First-principles data

Calculations on a surface Hf atom (bonded to 4 O and 2 F, and to P of the adsorbate; 1.0 Å below the adsorbate-free surface's top heavy atom) beside intact adsorbed PH3 on fluorinated monoclinic HfO2(001) with 7.6 × 10¹⁴ bridging F atoms/cm² (at a coverage of 0.95/nm²) with PBEsol ΔSCF on r²SCAN+rVV10 geometries (remark: its lab check passed, but had no case like this; one of several forms of this termination; the surface is metastable, as it has a lower form; less sure for a transition metal in a compound) yield a Hf 4f7/2 CLS relative to the substrate component of 0.03 eV.